Calculated properties

With DFT-r2SCAN, we obtain for monoclinic TiRhSn [Cm] a specific heat at constant volume at 298 K of 0.260 J/g·K.
With DFT-r2SCAN, we obtain for tetragonal ZrGeO4 [I4_1/amd] a static ε_r of 14.6.
With DFT-r2SCAN, we obtain for Pd25Ge9 [P-3] a Pd-projected mean phonon frequency of 129 cm-1 and a Ge-projected mean phonon frequency of 160 cm-1.
With r2SCAN+rVV10, we obtain for CaAl2Si2-type BaMg2As2 [P-3m1] (at 600 K) a cubic anharmonicity of the forces at classical thermal amplitudes as a percentage of the harmonic term of 26, a percentage share of four-phonon interactions in the scattering of heat-conducting phonons of 12 and a tunnelling contribution as a percentage of thermal conductivity of 3.
Calculations on tetragonal Ca2SiO3Cl2 [I4/m] with DFT-r2SCAN yield a static ε_r of 9.7.
Calculations on monoclinic Lu2WO6 [P2/c] (at 600 kelvin) with DFT-r2SCAN yield a cubic anharmonicity of the forces at classical thermal amplitudes as a percentage of the harmonic term of 19, a percentage share of four-phonon interactions in the scattering of heat-conducting phonons of 9 and a tunnelling contribution as a percentage of thermal conductivity of 25.
Calculations on orthorhombic GaF3 [Cmcm] (at 600 kelvin) with DFT-r2SCAN yield a median heat-carrier MFP of 9.9 nm, a κ-weighted median phonon speed of 2.7 km s⁻¹ and a median τ_ph (heat carriers) of 3.1 ps.
With DFT-r2SCAN, we obtain for V2O5 [Cc] a V-projected mean phonon frequency of 373 cm-1 and an O-projected mean phonon frequency of 429 cm-1.
Calculations on trigonal Sc2S3 [P-3m1] (at 600 kelvin) with r2SCAN+rVV10 yield a median v_g (heat carriers, highest-κ direction) of 2.7 km s⁻¹ and a median heat-carrier lifetime in the most thermally conductive direction of 3.7 ps.
Calculations on monoclinic Na2Ca3Br8 [C2/m] with r2SCAN+rVV10 yield a specific heat at constant volume at 298 K of 0.389 J/g·K.
Calculations on Al3BC3 [P63cm] (at 300 K) with DFT-r2SCAN yield a cubic anharmonicity of the forces at classical thermal amplitudes as a percentage of the harmonic term of 13, a percentage share of four-phonon interactions in the scattering of heat-conducting phonons of 4 and a tunnelling contribution as a percentage of thermal conductivity of 3.
Calculations on orthorhombic La3Gd5O12 [I2_12_12_1] (at 600 kelvin) with DFT-r2SCAN yield a wavenumber below which vibrational modes carry 50% of the heat current of 43 cm-1 and a wavenumber below which vibrational modes carry 90% of the heat current of 101 cm-1.
Calculations on tetragonal ZnAlBS4 [I-4] with DFT-r2SCAN yield an rms atomic displacement of zinc per Cartesian direction at 298 K of 0.097 angstrom, an rms atomic displacement of aluminum per Cartesian direction at 298 K of 0.084 angstrom, an rms atomic displacement of boron per Cartesian direction at 298 K of 0.086 angstrom and an rms atomic displacement of sulfur per Cartesian direction at 298 K of 0.087 angstrom.
With DFT-r2SCAN, we obtain for orthorhombic YOF [Pnma] a Raman shift of the strongest line of 259 cm-1, an area fraction of the most intense Raman line in per cent of 22, a Raman scattering efficiency of the most intense mode of 38 ×10⁻⁹ per cm per sr, a sum of the scattering efficiencies of all Raman lines of 170 ×10⁻⁹ per cm per sr and an average electronic contribution to the dielectric constant of 3.15.
With r2SCAN with spin–orbit coupling, we obtain for electron carriers in orthorhombic Ba2PtH6 [Cmce] a highest power factor normalised by the relaxation time at 300 K of 16 ×10¹⁰ W/(m K² s), a highest power factor normalised by the relaxation time at 600 K of 50 ×10¹⁰ W/(m K² s) and a highest power factor normalised by the relaxation time at 900 K of 83 ×10¹⁰ W/(m K² s).
With r2SCAN and PBEsol+U, we obtain for Sr2CuFeO3S [P4/nmm] a highest LO frequency of the IR-active modes of 663 cm-1.